Simulation summary

GGA-PBEsol gives the (10-10) face of Sn3Co2RuSc3 in P-62m, no. 189 (thickness t = 19.2 Å) an E_surf of 1.65 J m-2.
HSE gives the (010) face of Ni2CaP4 in Fddd, no. 70 (thickness t = 11.5 Å) a calculated E_g of 0.00 eV.
HSE06+D3(BJ) gives Zr2Sn2SSe7 in P3m1 (remark: doubtful: it includes the strain energy of another functional's geometry) a formation energy per atom of -1.00 eV/atom.
GGA-PBEsol predicts that a (010)-cut slab of AlYO3 (approximately 11 Å thick, indexed in the ordered unit cell, with Se on the outermost O sites) has a mean nearest-neighbour distance of 1.979 Å, a thickness t measured between outermost atomic centres of 11.87 Å and a substituent–host NN distance in the slab of 2.348 Å.